Calculated properties

tungsten molybdenum oxide (WMo2O7) (P2_12_12_1, no. 19) / r2SCAN+rVV10 / formation energy: -2.20 eV per atom
ordered Ba0.5Ca0.5S (P-3m1, no. 164) / DFT (r2SCAN) / formation energy: -2.39 eV per atom
silicon disulfide (R-3m, no. 166) / vdW-DF-cx / formation energy: -0.65 eV per atom; vs experiment: SiS2 (Ibam): formation enthalpy -250.6 kJ/mol (298 K)
Rb6Sr6Lu6Ag2SnTe7O42 (R-3) / DFT (r2SCAN) / formation energy: -2.27 eV per atom